Task: estimate the r²SCAN result for rhombohedral CaUO<sub>4</sub>.
Answer: volume 13 Å³ per atom

Q: What does r2SCAN+rVV10 give for AlN?
A: The density is 3.28 g/cm³, the energy above competing phases is -1655 meV/atom and the cohesive energy is 5.95 eV/atom.
Experimentally, it has a density of 3.26 g/cm³ (wurtzite, 300 K) and a cohesive energy of 5.835 eV per atom (wurtzite).

Q: What does HSE06 defect and phase energies in mass action give for GaSe, doped with 10^17.5 cm⁻³ Cd, grown at 600 °C with anion share 0?
A: The supersaturation is 0.228 eV.

Task: estimate the r²SCAN result for EuSi<sub>2</sub> in P6/mmm.
Answer: net moment 0.0 μB per atom

Q: What does HSE06+D3 give for TiBrCl in P-3m1?
A: The volume is 22 Å³ per atom.

Q: What does an optimally tuned hybrid (PBE-based) give for Li2Si2O5 in Ccc2?
A: The computed excess of the least direct gap over the band gap, by the optimally tuned hybrid is 0.12 eV, the tuned share of exact exchange at short range is 39.1 % and the spread of the Wannier function that it's tuned on is 1.03 Å².

Q: What does our DFT code (PBEsol) give for Si: silicon with 1 O and 3 H added, in charge state −1, structure 8cc75f?
A: The energy from the start is -1.47 eV.

Q: What does r2SCAN+rVV10 give for Sc<sub>3</sub>BBi(310) surface in Pm-3m?
A: The surface energy is 1.6 J/m².

Task: estimate the VASP (LAK) result for AlInAs<sub>2</sub> on +0.5%-strained GaInAs<sub>2</sub> (cation first) (remark: positive if it keeps its carrier in the second material).
Answer: valence band offset 0.231 eV and conduction band offset 0.647 eV

Q: What does r2SCAN+rVV10 give for LiBiS<sub>2</sub> in I4<sub>1</sub>/amd?
A: The net moment is 0.0 μB per atom.

Task: estimate the VASP (PBE, initial state) result for the NH-bridged Si dimer with H on the left atom and Cl on the right at a strain of +1%.
Answer: Si 2p shift of the right atom 0.91 eV

Q: What does r2SCAN+rVV10 give for LaAg<sub>3</sub>O<sub>6</sub>(001) surface in C2/m?
A: The surface energy is 0.5 J/m².